| formula | symmetry | functional | formation energy referenced to the P42/mnm phases of TiO<sub>2</sub> and SiO<sub>2</sub> [meV/atom] |
|---|---|---|---|
| TiSi3O8 | Immm | MACE-MPA-0+D3(BJ) (machine-learned potential) | 43.09 |